With HSE, we obtain for orthorhombic BaSrCu₃O₅ [Amm2] (biaxial ε∥ = -3%, (001) plane) a density of states N(E) averaged over approximately EF ± 0.2 eV of 0.116 states/eV per atom, an energy relative to the unstrained structure of -16.92 meV per atom and an average in-plane stress (σxx + σyy)/2 (tensile > 0) of 1.794 GPa.